unsupported 5-cation-layer HfO2 (-101) slab cleaved from the monoclinic P21/c phase, bare | r2SCAN+rVV10 (remark: not checked against measurements) | surface excess stress parallel to the cell edge of length 5.18 Å (positive values indicate tension) -1.87 N/m | diagonal component of the surface stress tensor perpendicular to the 5.18 Å lattice vector (tension taken as positive) 5.44 N/m | absolute value of the shear surface stress τxy with x parallel to the 5.18 Å lattice vector 0.16 N/m